Formula  Symmetry  Case  measured  Functional  Result
L12 MnPt3  -  +2% biaxial (111) strain at constant perpendicular cell length  unstrained MnPt3 (Cu3Au type, Pm-3m): ordered moment 3.6 μB (for Mn, 77 K, neutron diffraction and magnetization)  OFR2  DOS near EF (about ±0.2 eV) 0.809 states/eV per atom; ⟨vF⟩ 4.146 10⁵ m/s; spin polarisation in the vicinity of the Fermi level 17.90 %; maximum local spin moment 3.924 μB; E_strained − E_unstrained 17.95 meV per atom; mean biaxial stress (tension positive) 9.767 GPa
Ag5Zn  P-6m2, #187  -  -  optB86b-vdW  DOS near EF (about ±0.2 eV) 0.294 states/eV per atom
NbTi2C2  R-3m, #166  -  -  SG4  DOS near EF (about ±0.2 eV) 0.748 states/eV per atom
Cu4P  I4/m, #87  in the unit cell of Cu4As  -  HSE12  DOS near EF (about ±0.2 eV) 0.247 states/eV per atom